First-principles data

Calculations on Nb₂MoO₈ in #35 ((001) biaxial strain, ε = +3%) with MGGAC (remark: doubtful) yield an electron effective mass of 2.50 mₑ. Calculations on CsHgAlCl₆ in #149 with SCAN yield an electron effective mass of 0.99 mₑ.